First-principles data

When BaIn2Se2Te2 [Cccm] is calculated with PBEsol (remark: doubtful), the average electron effective mass is 0.34 m_0. We ran r²SCAN on B4P2AsSb [Pmm2] and found that its average electron effective mass is 0.30 m_0. We ran TPSS on ScAl5N6 [P3m1] and found that its average electron effective mass is 1.02 m_0. When In2GeCl2Br2 [Immm] is calculated with SCAN+rVV10 (remark: doubtful), the average electron effective mass is 0.56 m_0. When ordered In0.25Ga0.5Al0.25As0.25Sb0.75 [Cm] is calculated with TASK, the average electron effective mass is 0.06 m_0. We ran PBEsol on TiSiO4 [I-4m2] (remark: doubtful) and found that its average electron effective mass is 1.06 m_0. We ran HSE06 on AgAlSTe [Cc] and found that its average electron effective mass is 0.18 m_0. We ran TM on CoPS [Pmn21] (remark: doubtful: the gap is so narrow that the bands may be inverted) and found that its average electron effective mass is 0.76 m_0. We ran PBEsol+D3(BJ) on CaAl2S4 [R-3m] and found that its average electron effective mass is 0.27 m_0. We ran HSE06+D3(BJ) on HSbS2 [C2/m] and found that its average electron effective mass is 0.37 m_0. When AgCuHgSiTe4 [I-4] is calculated with HSEsol, the average electron effective mass is 0.08 m_0. We ran TASK on LiAgCl2 [I-42d] and found that its average electron effective mass is 0.55 m_0.